Relaxed structures from a DFT study of the aqueous half-reaction [VOCl2(H2O)3] + e⁻ ⇌ [VCl2(OH)2(H2O)2]⁻

They can include metastable forms and fragments. Learned potentials proposed many of the starting structures.

A dissolved species (2 Cl, 4 H, 3 O and 1 V atoms, charge -1, triplet), relaxed in B3LYP-D4 in a continuum of water:
10
pbc="F F F"
V 0.251 -0.235 -0.277
Cl 2.126 -0.277 -1.816
Cl 0.191 -2.54 0.11
O -0.87 0.545 -1.542
O -1.456 -0.115 1.075
O 1.14 0.892 0.909
H -0.427 0.707 -2.39
H -1.502 0.713 1.581
H -1.483 -0.823 1.739
H 2.031 1.134 0.611

A dissolved species (2 Cl, 6 H, 4 O and 1 V atoms, charge -1, triplet), relaxed in B3LYP-D4 in a continuum of water:
13
pbc="F F F"
V -0.386 -0.093 -0.346
Cl -0.867 2.312 -0.208
Cl 0.456 -2.403 -0.271
O 0.42 0.066 1.709
O -2.054 -0.589 0.376
O -0.706 -0.135 -2.2
O 1.686 0.515 -0.723
H -0.109 0.642 2.285
H -2.121 -1.55 0.489
H -1.028 0.718 -2.529
H 2.357 -0.085 -0.357
H 0.447 -0.796 2.156
H 1.905 1.397 -0.38

A dissolved species (2 Cl, 2 H, 2 O and 1 V atoms, charge -1, triplet), relaxed in B3LYP-D4 in a continuum of water:
7
pbc="F F F"
V -0.034 0.346 -0.065
Cl -0.571 2.582 0.092
Cl -0.873 -0.621 1.872
O 1.783 0.012 0.006
O -0.92 -0.533 -1.429
H 2.137 -0.524 0.733
H -1.522 -1.261 -1.209

A dissolved species (2 Cl, 6 H, 4 O and 1 V atoms, charge -1, triplet), relaxed in B3LYP-D4 in a continuum of water:
13
pbc="F F F"
V -0.417 -0.296 -0.334
Cl -1.159 2.035 -0.134
Cl 0.675 -2.504 -0.291
O 0.209 -0.143 1.773
O -2.08 -0.965 0.243
O -0.609 -0.286 -2.207
O 1.621 0.504 -0.573
H 0.982 -0.684 2.006
H -2.733 -0.259 0.365
H -0.999 0.542 -2.526
H 2.323 -0.075 -0.233
H 0.412 0.756 2.08
H 1.775 1.374 -0.169

A dissolved species (2 Cl, 4 H, 3 O and 1 V atoms, charge -1, triplet), relaxed in B3LYP-D4 in a continuum of water:
10
pbc="F F F"
V -0.265 0.26 -0.257
Cl -2.547 0.832 -0.846
Cl 0.712 2.185 -1.149
O -0.665 0.191 1.56
O 1.76 -0.358 0.269
O -0.331 -1.33 -1.226
H -1.594 0.394 1.753
H 1.794 -1.055 0.946
H -1.188 -1.474 -1.657
H 2.325 0.355 0.608

A dissolved species (2 Cl, 6 H, 4 O and 1 V atoms, charge -1, triplet), relaxed in B3LYP-D4 in a continuum of water:
13
pbc="F F F"
V 0.735 -0.062 -0.234
Cl 1.784 -1.35 -1.98
Cl 2.772 0.972 0.538
O -1.192 -0.985 -0.809
O 0.674 -1.45 1.094
O -0.357 1.111 1.298
O 0.141 1.39 -1.346
H -1.931 -0.355 -0.816
H -1.424 -1.645 -0.135
H 0.923 -1.16 1.984
H -0.83 1.828 0.844
H -1.044 0.595 1.75
H -0.251 1.112 -2.187

A dissolved species (2 Cl, 4 H, 3 O and 1 V atoms, charge -1, triplet), relaxed in B3LYP-D4 in a continuum of water:
10
pbc="F F F"
V -0.472 0.244 -0.285
Cl -2.752 0.923 -0.699
Cl 0.544 2.029 -1.41
O -0.704 0.276 1.568
O 1.567 -0.393 0.208
O -0.65 -1.382 -1.172
H -1.614 0.491 1.827
H 1.693 -0.506 1.165
H 0.148 -1.933 -1.134
H 2.242 0.249 -0.067

A dissolved species with 12 outer waters (2 Cl, 30 H, 16 O and 1 V atoms, charge -1, triplet), relaxed in B3LYP-D4 in a continuum of water:
49
pbc="F F F"
V -1.002 -0.153 -0.578
Cl -1.318 2.295 -0.231
Cl -0.541 -2.576 -0.87
O -0.039 -0.212 1.336
O -2.65 -0.547 0.275
O -1.601 -0.068 -2.385
O 0.999 0.293 -1.198
H -0.484 0.356 2.017
H -2.843 -1.498 0.272
H -1.693 0.829 -2.754
H 1.663 -0.44 -1.066
H 0.105 -1.112 1.738
H 1.4 1.113 -0.8
O 1.184 1.715 4.403
H 1.18 1.068 5.125
H 0.284 1.665 4.011
O -1.012 2.696 -3.476
H -0.207 2.167 -3.682
H -0.987 2.812 -2.508
O 2.584 -1.847 -0.866
H 2.879 -1.873 0.074
H 1.78 -2.403 -0.887
O 3.215 -1.79 1.837
H 4.056 -2.072 2.225
H 3.11 -0.832 2.054
O 1.194 0.993 -3.93
H 0.742 0.203 -4.298
H 1.225 0.781 -2.972
O -3.606 0.447 2.55
H -3.279 0.053 1.688
H -3.827 -0.313 3.11
O 2.421 0.833 2.078
H 1.591 0.455 1.707
H 2.131 1.156 2.964
O 0.591 -2.684 2.165
H 0.335 -3.034 1.29
H 1.56 -2.526 2.101
O 1.936 2.566 -0.053
H 1.02 2.863 0.1
H 2.205 2.136 0.792
O -1.211 1.609 2.972
H -2.124 1.214 2.976
H -1.229 2.234 2.225
O -3.875 -1.443 -2.934
H -3.708 -1.844 -3.799
H -3.042 -0.944 -2.728
O -0.369 -1.317 -4.403
H 0.104 -2.087 -4.053
H -0.849 -0.935 -3.615

A dissolved species with 12 outer waters (2 Cl, 30 H, 16 O and 1 V atoms, charge -1, triplet), relaxed in B3LYP-D4 in a continuum of water:
49
pbc="F F F"
V -0.529 0.236 -1.106
Cl -0.502 2.702 -0.823
Cl -0.548 -2.253 -1.223
O -0.139 -0.033 0.992
O -2.399 0.229 -0.689
O -0.606 0.324 -3.003
O 1.568 0.358 -1.177
H -0.134 0.806 1.519
H -2.746 -0.663 -0.534
H -0.984 -0.488 -3.377
H 2.17 -0.412 -1.048
H 0.721 -0.485 1.202
H 2.001 1.121 -0.708
O 1.714 -0.117 -4.359
H 0.899 0.136 -3.848
H 2.403 0.483 -4.035
O 2.595 2.466 0.139
H 1.736 2.918 0.035
H 2.589 2.125 1.067
O -2.127 -1.232 2.52
H -1.694 -1.837 3.14
H -1.404 -0.917 1.93
O 2.131 -1.338 1.678
H 2.621 -1.488 0.841
H 1.617 -2.17 1.81
O 2.403 1.361 2.679
H 2.342 0.411 2.45
H 1.472 1.656 2.757
O -2.711 1.426 3.233
H -2.542 0.461 3.137
H -3.197 1.653 2.402
O 0.386 -3.47 1.619
H 0.048 -3.167 0.749
H 0.778 -4.339 1.441
O 2.046 -2.573 -3.082
H 1.989 -1.728 -3.591
H 1.195 -2.603 -2.597
O 3.329 -1.736 -0.845
H 2.985 -2.14 -1.686
H 4.23 -1.438 -1.041
O -3.932 1.201 -2.744
H -3.363 0.859 -2.01
H -4.645 1.678 -2.295
O -0.273 2.291 2.406
H -1.168 2.061 2.774
H -0.445 2.767 1.571
O -3.839 1.953 0.783
H -3.294 1.327 0.229
H -4.746 1.618 0.717

A dissolved species with 12 outer waters (2 Cl, 28 H, 15 O and 1 V atoms, charge -1, triplet), relaxed in B3LYP-D4 in a continuum of water:
46
pbc="F F F"
V 1.105 -0.719 -1.089
Cl 3.043 -0.806 -2.585
Cl 0.866 -3.033 -0.947
O 0.159 0.254 -2.394
O -0.61 -0.485 0.102
O 2.09 0.126 0.265
H 0.626 0.293 -3.244
H -0.946 0.438 0.203
H -0.538 -0.832 1.031
H 2.966 0.472 0.002
O -2.387 -2.846 -1.129
H -1.421 -2.992 -1.096
H -2.478 -1.983 -1.607
O 2.164 3.63 -0.542
H 1.337 3.42 -1.053
H 2.364 4.558 -0.739
O -1.356 2.105 0.583
H -0.522 2.233 1.103
H -2.09 2.282 1.191
O 4.2 1.745 -0.941
H 3.936 1.155 -1.674
H 3.492 2.428 -0.889
O -2.729 -2.718 1.697
H -1.925 -2.278 2.037
H -2.627 -2.71 0.721
O 1.133 2.201 1.677
H 1.516 2.926 1.141
H 1.454 1.384 1.205
O -2.485 -0.434 -2.463
H -1.531 -0.162 -2.493
H -2.752 -0.518 -3.39
O -0.257 1.162 3.867
H -1.096 1.637 3.964
H 0.233 1.653 3.171
O -0.405 -1.336 2.66
H -0.452 -0.47 3.131
H 0.56 -1.548 2.65
O -0.154 2.922 -1.788
H -0.733 2.839 -1.002
H -0.022 1.979 -2.054
O -3.616 -4.908 -2.491
H -4.35 -5.192 -1.927
H -3.19 -4.169 -1.993
O 2.325 -1.6 2.387
H 2.317 -0.953 1.637
H 2.788 -1.147 3.107

A dissolved species with 12 outer waters (2 Cl, 28 H, 15 O and 1 V atoms, charge -1, triplet), relaxed in B3LYP-D4 in a continuum of water:
46
pbc="F F F"
V -0.089 -1.229 -0.832
Cl 1.335 -0.593 -2.8
Cl 0.809 -3.388 -0.762
O -1.626 -0.85 -1.799
O -1.316 -1.742 0.779
O 0.701 0.119 0.218
H -1.54 -0.626 -2.752
H -1.835 -0.984 1.161
H -0.869 -2.192 1.55
H 1.56 0.456 -0.101
O -0.179 -2.883 2.93
H 0.781 -2.656 2.896
H -0.539 -2.237 3.58
O -1.828 2.469 -4.155
H -1.678 3.045 -4.92
H -1.019 2.572 -3.589
O 2.43 -1.892 2.962
H 2.034 -0.994 2.995
H 2.865 -1.94 2.078
O -1.405 -0.224 -4.568
H -0.44 -0.301 -4.468
H -1.58 0.747 -4.51
O -2.725 0.377 1.681
H -3.05 0.679 0.794
H -3.519 0.125 2.174
O -0.524 2.564 0.035
H -0.031 3.15 0.627
H -0.145 1.664 0.193
O -3.387 0.964 -0.892
H -2.739 0.297 -1.252
H -3.034 1.825 -1.162
O 3.585 -2.061 0.43
H 3.61 -1.154 0.053
H 2.847 -2.495 -0.038
O 3.402 0.508 -0.709
H 4.068 1.202 -0.83
H 3.066 0.299 -1.603
O 0.388 2.534 -2.578
H 0.077 2.615 -1.645
H 0.71 1.612 -2.646
O 0.899 0.458 2.858
H 1.207 1.367 2.985
H 0.767 0.351 1.873
O -1.016 -0.693 4.459
H -0.673 -0.689 5.365
H -0.355 -0.179 3.933
